Computed values

Compound; System; Method; Remark; Isotropic ⁶⁹Ga hyperfine coupling a [MHz]; Axial ⁶⁹Ga hyperfine coupling b (A∥ = a + 2b) [MHz]
GaN; defect pair of interstitial N and a P dopant on a N site, charge 0, spin 1/2, about Cs symmetry, nucleus: Ga with 3 N at 1.92 to 1.93 Å and 1 P at 2.17 Å, 2.17 Å from the atom with the most spin; HSE06 hybrid DFT; the isotropic part lacks core polarization; -60.8; -3.95